Simulation summary

Ru adatom on the (11-21) surface of hcp Ru, without surface reconstruction by RPBE (remark: the same calculation in r2SCAN missed its lab check; this ideal face wouldn't be stable in equilibrium; the path runs obliquely to this direction) => migration barrier along [1-10] 0.96 eV, E<sub>m</sub> (⊥ [1-10]) 0.96 eV
diffusion of the Mo vacancy along the coincidence interface of tetragonal MoSi2(110) with N-terminated wurtzite AlN(000-1), 4:9 supercell match, relative rotation 0.1°, with the strain (-2.8% and -3.1%) applied to AlN by DFT-PBEsol (remark: the same calculation in r2SCAN missed its lab check; an idealized interface) => migration barrier along [-111] 2.42 eV, E<sub>m</sub> (in-plane, ⊥ [-111]) 2.42 eV, lowest activation energy for migration along the boundary minus that in the bulk -3.20 eV, migration barrier in the easiest direction minus the bulk's, plus the segregation energy -5.44 eV